First-principles data

Q: What does DFT (r2SCAN) give for As3 Ca3 Ga1 (space group Pnma, #62) (for T = 600 K)?
A: The median MFP of heat-carrying phonons is 6.9 nm, the median v_g (heat carriers) is 2.3 km/s and the median relaxation time τ of the heat carriers is 3.2 ps.

Q: What does r²SCAN+rVV10 give for P2 Rb1 S7 V1 (space group C2, #5) (for T = 300 K)?
A: The median MFP of heat-carrying phonons is 3.8 nm, the median v_g (heat carriers) is 1.5 km/s and the median relaxation time τ of the heat carriers is 2.5 ps.

Task: estimate the DFT (r2SCAN) result for SrMg2P2 (space group P-3m1) (at 600 K).
Answer: median MFP of heat-carrying phonons 23 nm, median v_g (heat carriers) 3.4 km/s and median relaxation time τ of the heat carriers 6.3 ps

Q: What does r²SCAN+rVV10 give for K2PdBrCl3 (space group Amm2) (at 300 K)?
A: The median MFP of heat-carrying phonons is 10 nm, the median v_g (heat carriers) is 1.7 km/s and the median relaxation time τ of the heat carriers is 5.6 ps.

Q: What does DFT (r2SCAN) give for Na1 O6 Pu1 Sr2 (space group P21/c, #14) (for T = 300 K)?
A: The median MFP of heat-carrying phonons is 18 nm, the median v_g (heat carriers) is 2.4 km/s and the median relaxation time τ of the heat carriers is 8.0 ps.

Task: estimate the r²SCAN+rVV10 result for Cd1 Cs1 Te3 Y1 (space group Cmcm, #63) (for T = 300 K).
Answer: median MFP of heat-carrying phonons 13 nm, median v_g (heat carriers) 1.3 km/s and median relaxation time τ of the heat carriers 11 ps

Q: What does DFT (r2SCAN) give for double perovskite Ba2ZnMoO6 (for T = 600 K)?
A: The median MFP of heat-carrying phonons is 4.7 nm, the median v_g (heat carriers) is 2.8 km/s and the median relaxation time τ of the heat carriers is 2.0 ps.

Q: What does r²SCAN+U give for Al1 Cr1 Ni1 O4 (space group P4122, #91) (for T = 300 K)?
A: The median MFP of heat-carrying phonons is 270 nm, the median v_g (heat carriers) is 4.5 km/s and the median relaxation time τ of the heat carriers is 45 ps.

Q: What does DFT (r2SCAN) give for scheelite SmVO4 (for T = 600 K)?
A: The median MFP of heat-carrying phonons is 15 nm, the median v_g (heat carriers) is 3.0 km/s and the median relaxation time τ of the heat carriers is 3.9 ps.

Task: estimate the r²SCAN+U result for ilmenite-type MnSnO3 (for T = 300 K).
Answer: median MFP of heat-carrying phonons 58 nm, median v_g (heat carriers) 3.1 km/s and median relaxation time τ of the heat carriers 16 ps

Q: What does DFT (r2SCAN) give for Ca1 O6 Y2 Zr1 (space group R3, #146) (for T = 600 K)?
A: The median MFP of heat-carrying phonons is 38 nm, the median v_g (heat carriers) is 3.5 km/s and the median relaxation time τ of the heat carriers is 8.2 ps.

Task: estimate the DFT (r2SCAN) result for B1 Er1 O3 (space group C2/c, #15) (for T = 600 K).
Answer: median MFP of heat-carrying phonons 39 nm, median v_g (heat carriers) 3.6 km/s and median relaxation time τ of the heat carriers 9.2 ps

Task: estimate the DFT (r2SCAN) result for Cu2 Ti1 (space group Cmcm, #63) (for T = 300 K).
Answer: median MFP of heat-carrying phonons 11 nm, median v_g (heat carriers) 2.4 km/s and median relaxation time τ of the heat carriers 4.6 ps

Q: What does DFT (r2SCAN) give for Ba1 Gd2 O5 Pd1 (space group P4/mbm, #127) (for T = 600 K)?
A: The median MFP of heat-carrying phonons is 3.7 nm, the median v_g (heat carriers) is 2.4 km/s and the median relaxation time τ of the heat carriers is 1.9 ps.

Task: estimate the r²SCAN+rVV10 result for Bi1 Li1 Sr1 (space group Pnma, #62) (for T = 300 K).
Answer: median MFP of heat-carrying phonons 26 nm, median v_g (heat carriers) 1.6 km/s and median relaxation time τ of the heat carriers 18 ps

Task: estimate the DFT (r2SCAN) result for Cr8 Ga1 S16 Zn3 (space group R3m, #160) (for T = 600 K).
Answer: median MFP of heat-carrying phonons 82 nm, median v_g (heat carriers) 3.3 km/s and median relaxation time τ of the heat carriers 18 ps

Q: What does DFT (r2SCAN) give for Be1 Cd1 Ge2 P4 (space group I-4, #82) (for T = 300 K)?
A: The median MFP of heat-carrying phonons is 400 nm, the median v_g (heat carriers) is 2.9 km/s and the median relaxation time τ of the heat carriers is 110 ps.

Q: What does DFT (r2SCAN) give for As1 Ge1 P1 Zn1 (space group R3m, #160) (for T = 600 K)?
A: The median MFP of heat-carrying phonons is 69 nm, the median v_g (heat carriers) is 2.5 km/s and the median relaxation time τ of the heat carriers is 28 ps.

Task: estimate the r²SCAN+U result for La2MnTiO6 (space group P21/c) (at 300 K).
Answer: median MFP of heat-carrying phonons 44 nm, median v_g (heat carriers) 3.0 km/s and median relaxation time τ of the heat carriers 12 ps

Q: What does DFT (r2SCAN) give for Cu1 S1 Sc1 Se1 (space group C2/m, #12) (for T = 300 K)?
A: The median MFP of heat-carrying phonons is 55 nm, the median v_g (heat carriers) is 2.5 km/s and the median relaxation time τ of the heat carriers is 19 ps.

Task: estimate the r²SCAN+rVV10 result for RhSF (space group P3m1) (at 600 K).
Answer: median MFP of heat-carrying phonons 27 nm, median v_g (heat carriers) 3.3 km/s and median relaxation time τ of the heat carriers 6.9 ps

Task: estimate the r²SCAN+rVV10 result for Ir1 S4 Sb1 (space group C2/m, #12) (for T = 300 K).
Answer: median MFP of heat-carrying phonons 93 nm, median v_g (heat carriers) 3.1 km/s and median relaxation time τ of the heat carriers 27 ps

Q: What does DFT (r2SCAN) give for O4 Pt1 Zn2 (space group P4322, #95) (for T = 300 K)?
A: The median MFP of heat-carrying phonons is 250 nm, the median v_g (heat carriers) is 2.8 km/s and the median relaxation time τ of the heat carriers is 71 ps.

Q: What does DFT (r2SCAN) give for BaP10 (space group Cmc21) (at 600 K)?
A: The median MFP of heat-carrying phonons is 5.2 nm, the median v_g (heat carriers) is 2.2 km/s and the median relaxation time τ of the heat carriers is 2.2 ps.